Calculated properties

Crystal & Symmetry & Method & Result \\
\hline
Fr2Ba2(CO3)3 & I213 & r²SCAN & electron occupation of the 5p subshell per barium atom 5.9; barium 5p band centre (filled states only, valence band top at zero) -10.61 eV; electron occupation of the 2p subshell per carbon atom 1.4; carbon 2p band centre (filled states only, valence band top at zero) -5.73 eV; electron occupation of the 2p subshell per oxygen atom 4.9; oxygen 2p band centre (filled states only, valence band top at zero) -2.82 eV \\
AgSO3F & P21 & r²SCAN & electron occupation of the 4d subshell per silver atom 10; silver 4d band centre (filled states only, valence band top at zero) -1.06 eV; electron occupation of the 3p subshell per sulfur atom 1.3; sulfur 3p band centre (filled states only, valence band top at zero) -7.45 eV; electron occupation of the 2p subshell per oxygen atom 4.9; oxygen 2p band centre (filled states only, valence band top at zero) -4.24 eV \\
SrLaSe2 & R-3m & r²SCAN+rVV10 & electron occupation of the 5d subshell per lanthanum atom 2.1; electron occupation of the 4f subshell per lanthanum atom 0.2; E_F-referenced center of mass of the occupied La 4f partial DOS -2.85 eV; electron occupation of the 4p subshell per selenium atom 4.9; E_F-referenced center of mass of the occupied Se 4p partial DOS -4.26 eV \\
C11H18N4O2S2 & P-1 & r²SCAN+rVV10 & electron occupation of the 2p subshell per nitrogen atom 2.9; nitrogen 2p band centre (filled states only, valence band top at zero) -5.36 eV; electron occupation of the 3p subshell per sulfur atom 4.0; sulfur 3p band centre (filled states only, valence band top at zero) -2.47 eV \\
BiAtBr4 & C2/c & r²SCAN+rVV10 & electron occupation of the 6s subshell per bismuth atom 2.0; bismuth 6s band centre (filled states only, valence band top at zero) -10.18 eV; electron occupation of the 6p subshell per bismuth atom 2.0; electron occupation of the 6p subshell per astatine atom 4.8; astatine 6p band centre (filled states only, valence band top at zero) -1.56 eV; electron occupation of the 4p subshell per bromine atom 5.3 \\
TiMnFeSi & F-43m & r²SCAN & electron occupation of the 3p subshell per silicon atom 3.1; E_F-referenced center of mass of the occupied Si 3p partial DOS -4.21 eV \\
La8IrAg2 & C2/m & r²SCAN & electron occupation of the 4d subshell per silver atom 9.7; E_F-referenced center of mass of the occupied Ag 4d partial DOS -5.11 eV \\
B2 CeHg & - & r²SCAN & electron occupation of the 5d subshell per cerium atom 2.4; E_F-referenced center of mass of the occupied Ce 5d partial DOS -1.87 eV; electron occupation of the 4f subshell per cerium atom 1.3; E_F-referenced center of mass of the occupied Ce 4f partial DOS -0.20 eV; electron occupation of the 5d subshell per mercury atom 9.8; E_F-referenced center of mass of the occupied Hg 5d partial DOS -7.69 eV \\
Cs3Cd2Br2Cl5 & I4/mmm & r²SCAN+rVV10 & electron occupation of the 5p subshell per cesium atom 6.0; cesium 5p band centre (filled states only, valence band top at zero) -6.05 eV; electron occupation of the 4d subshell per cadmium atom 10; cadmium 4d band centre (filled states only, valence band top at zero) -6.74 eV; electron occupation of the 4p subshell per bromine atom 5.7; bromine 4p band centre (filled states only, valence band top at zero) -0.58 eV \\
C12H14B2F8N2 & P21/c & r²SCAN+rVV10 & electron occupation of the 2p subshell per nitrogen atom 3.1; nitrogen 2p band centre (filled states only, valence band top at zero) -5.90 eV; electron occupation of the 2p subshell per fluorine atom 5.6; fluorine 2p band centre (filled states only, valence band top at zero) -3.03 eV \\
Tl2AgYBr6 & P21/c & r²SCAN+rVV10 & electron occupation of the 6s subshell per thallium atom 2.0; thallium 6s band centre (filled states only, valence band top at zero) -3.40 eV; electron occupation of the 6p subshell per thallium atom 0.8; electron occupation of the 4d subshell per silver atom 9.9; silver 4d band centre (filled states only, valence band top at zero) -1.90 eV; electron occupation of the 4d subshell per yttrium atom 1.7 \\
Pd2ZrSe3 & P21/m & r²SCAN+rVV10 & electron occupation of the 4d subshell per palladium atom 9.1; E_F-referenced center of mass of the occupied Pd 4d partial DOS -2.89 eV; electron occupation of the 4d subshell per zirconium atom 2.9; E_F-referenced center of mass of the occupied Zr 4d partial DOS -2.77 eV; electron occupation of the 4p subshell per selenium atom 4.4; E_F-referenced center of mass of the occupied Se 4p partial DOS -3.27 eV \\
LiHgPd2F8 & C2/m & r²SCAN & electron occupation of the 5d subshell per mercury atom 9.9; mercury 5d band centre (filled states only, valence band top at zero) -5.57 eV; electron occupation of the 4d subshell per palladium atom 8.1; palladium 4d band centre (filled states only, valence band top at zero) -2.47 eV; electron occupation of the 2p subshell per fluorine atom 5.6; fluorine 2p band centre (filled states only, valence band top at zero) -4.55 eV \\
Pr3Co4Sn13 & Pm-3n & r²SCAN & electron occupation of the 5d subshell per praseodymium atom 2.4; E_F-referenced center of mass of the occupied Pr 5d partial DOS -2.83 eV; electron occupation of the 3d subshell per cobalt atom 8.1; E_F-referenced center of mass of the occupied Co 3d partial DOS -1.62 eV; electron occupation of the 5s subshell per tin atom 1.5; E_F-referenced center of mass of the occupied Sn 5s partial DOS -7.27 eV \\
CsPbNpCl6 & Imma & r²SCAN+U & electron occupation of the 5p subshell per cesium atom 6.0; cesium 5p band centre (filled states only, valence band top at zero) -8.86 eV; electron occupation of the 6s subshell per lead atom 2.0; lead 6s band centre (filled states only, valence band top at zero) -7.04 eV; electron occupation of the 6p subshell per lead atom 1.2; electron occupation of the 6d subshell per neptunium atom 1.6 \\
GeB2O5 & P1 & r²SCAN+rVV10 & electron occupation of the 4s subshell per germanium atom 0.6; germanium 4s band centre (filled states only, valence band top at zero) -7.69 eV; electron occupation of the 4p subshell per germanium atom 1.0; germanium 4p band centre (filled states only, valence band top at zero) -4.36 eV; electron occupation of the 2p subshell per boron atom 1.0; boron 2p band centre (filled states only, valence band top at zero) -4.30 eV \\